Computed values

* NbRhSb (F-43m), (110)-oriented surface, 10.9 Å thin film: PBEsol+DMFT maximum long-time d-shell magnetic moment in the paramagnetic phase 0.602 μB, maximum equal-time d-shell moment 1.888 μB, quasiparticle mass enhancement 1.349
* MnIrCoAl (F-43m), V_Al^×, 32-atom host supercell: PBEsol+DMFT maximum long-time d-shell magnetic moment in the paramagnetic phase 3.518 μB, maximum equal-time d-shell moment 3.697 μB
* Y2Co2Zn (P4/mbm), Al_Zn, substituted fraction x = 1/6: PBEsol+DMFT maximum long-time d-shell magnetic moment in the paramagnetic phase 0.332 μB, maximum equal-time d-shell moment 1.454 μB
* Mn3B2O6 (Pnnm), S substituting for O (site 1 of 2), 1 in 24: PBEsol+DMFT (remark: not the ground state) maximum long-time d-shell magnetic moment in the paramagnetic phase 4.884 μB, maximum equal-time d-shell moment 4.895 μB
* Cr3WMo2C6 (P3m1): PBEsol+DMFT maximum long-time d-shell magnetic moment in the paramagnetic phase 0.111 μB, maximum equal-time d-shell moment 1.847 μB
* Ba2LaTi3O9 (P2/m), Nb_Ti (site 2 of 2), substituted fraction x = 1/6: PBEsol+DMFT maximum long-time d-shell magnetic moment in the paramagnetic phase 0.440 μB, maximum equal-time d-shell moment 1.539 μB
* YNb2O6 (C2/m): PBEsol+DMFT maximum long-time d-shell magnetic moment in the paramagnetic phase 0.320 μB, maximum equal-time d-shell moment 1.419 μB, quasiparticle mass enhancement 1.493
* Ti2NiAl (P4/mmm), H_i^×, 32-atom host supercell: PBEsol+DMFT maximum long-time d-shell magnetic moment in the paramagnetic phase 0.255 μB, maximum equal-time d-shell moment 1.665 μB
* Fe2RhPd9 (P4/mmm), V_Pd^× (site 1 of 4), 48-atom host supercell: PBEsol+DMFT maximum long-time d-shell magnetic moment in the paramagnetic phase 3.033 μB, maximum equal-time d-shell moment 3.135 μB
* Mn2Pd5Sb (Pbam): PBEsol+DMFT maximum long-time d-shell magnetic moment in the paramagnetic phase 4.085 μB, maximum equal-time d-shell moment 4.155 μB
* Ru3CoAgAl5 (Cm), Ni substituting for Ru (next to 1 Ag, 7 Al, 2 Co and 4 Ru), 1 in 9: PBEsol+DMFT maximum long-time d-shell magnetic moment in the paramagnetic phase 1.709 μB, maximum equal-time d-shell moment 1.926 μB
* VGeO4 (I41md): PBEsol+DMFT maximum long-time d-shell magnetic moment in the paramagnetic phase 1.008 μB, maximum equal-time d-shell moment 1.546 μB
* MnAlF5 (Cmcm), Ga_Al, substituted fraction x = 1/6: PBEsol+DMFT maximum long-time d-shell magnetic moment in the paramagnetic phase 4.925 μB, maximum equal-time d-shell moment 4.932 μB
* TiV2C2, film, in (11-20) orientation,, with a thickness of about 7 Å, orientation given in the ordered crystal's own axes: PBEsol+DMFT maximum long-time d-shell magnetic moment in the paramagnetic phase 0.436 μB, maximum equal-time d-shell moment 1.897 μB, quasiparticle mass enhancement 1.287
* rocksalt aluminum nitride, Cr_Al, substituted fraction x = 1/27: PBEsol+DMFT maximum long-time d-shell magnetic moment in the paramagnetic phase 2.897 μB, maximum equal-time d-shell moment 3.084 μB
* NdFe4Al8 (I4/mmm), neutral Fe-on-Al antisite (14-fold site), 26-atom cell: PBEsol+DMFT maximum long-time d-shell magnetic moment in the paramagnetic phase 1.957 μB, maximum equal-time d-shell moment 2.412 μB
* KTaO3 (Pm-3m), Nb substituting for K, 1 in 8: PBEsol+DMFT maximum long-time d-shell magnetic moment in the paramagnetic phase 0.998 μB, maximum equal-time d-shell moment 1.578 μB
* fluorite-type PtSn2, Fe_Sn, substituted fraction x = 1/16: PBEsol+DMFT maximum long-time d-shell magnetic moment in the paramagnetic phase 2.837 μB, maximum equal-time d-shell moment 2.939 μB
* Fe3Al2 (Fdd2): PBEsol+DMFT maximum long-time d-shell magnetic moment in the paramagnetic phase 1.310 μB, maximum equal-time d-shell moment 2.091 μB, quasiparticle mass enhancement 2.945
* clinopyroxene NaFeGe2O6, (001)-oriented surface, 5.3 Å thin film: PBEsol+DMFT (remark: not the ground state) maximum long-time d-shell magnetic moment in the paramagnetic phase 4.724 μB, maximum equal-time d-shell moment 4.750 μB
* MnAl5 (P-62m): PBEsol+DMFT maximum long-time d-shell magnetic moment in the paramagnetic phase 0.366 μB, maximum equal-time d-shell moment 2.025 μB, quasiparticle mass enhancement 1.360
* Ca2CrTaO6 (C2/m), Pb_Cr, substituted fraction x = 1/4: PBEsol+DMFT (remark: not the ground state) maximum long-time d-shell magnetic moment in the paramagnetic phase 2.923 μB, maximum equal-time d-shell moment 3.062 μB
* CoIn (P6/mmm), (10-10)-oriented surface, 10.4 Å thin film: PBEsol+DMFT maximum long-time d-shell magnetic moment in the paramagnetic phase 1.267 μB, maximum equal-time d-shell moment 1.679 μB, quasiparticle mass enhancement 2.770
* Ag2TeSe4 (Pbam), Nb substituting for Te, 1 in 4: PBEsol+DMFT maximum long-time d-shell magnetic moment in the paramagnetic phase 0.061 μB, maximum equal-time d-shell moment 1.702 μB
* MgCu5O8 (I-4m2), Au_Cu (4-fold site), substituted fraction x = 1/10: PBEsol+DMFT (remark: not the ground state) maximum long-time d-shell magnetic moment in the paramagnetic phase 0.591 μB, maximum equal-time d-shell moment 1.028 μB
* LuFe4Al8 (I4/mmm), neutral C interstitial, 26-atom cell: PBEsol+DMFT maximum long-time d-shell magnetic moment in the paramagnetic phase 0.956 μB, maximum equal-time d-shell moment 1.885 μB
* Co3Pd2 (P-6m2): PBEsol+DMFT maximum long-time d-shell magnetic moment in the paramagnetic phase 1.799 μB, maximum equal-time d-shell moment 1.983 μB
* Fe2Co2Al7 (C2/m), (010)-oriented surface, 11.1 Å thin film: PBEsol+DMFT maximum long-time d-shell magnetic moment in the paramagnetic phase 0.636 μB, maximum equal-time d-shell moment 1.790 μB, quasiparticle mass enhancement 1.726
* orthorhombic beryllium silicon nitride (Pna21), Cr_Si, substituted fraction x = 1/8: PBEsol+DMFT maximum long-time d-shell magnetic moment in the paramagnetic phase 1.979 μB, maximum equal-time d-shell moment 2.376 μB
* Heusler MnCo2Si, Li_Co, substituted fraction x = 1/16: PBEsol+DMFT maximum long-time d-shell magnetic moment in the paramagnetic phase 3.308 μB, maximum equal-time d-shell moment 3.502 μB
* Sc2MnNi3 (P63/mmc): PBEsol+DMFT maximum long-time d-shell magnetic moment in the paramagnetic phase 2.708 μB, maximum equal-time d-shell moment 3.074 μB
* VBiO3 (Pnma), (100)-oriented surface, 5.6 Å thin film: PBEsol+DMFT maximum long-time d-shell magnetic moment in the paramagnetic phase 1.849 μB, maximum equal-time d-shell moment 2.149 μB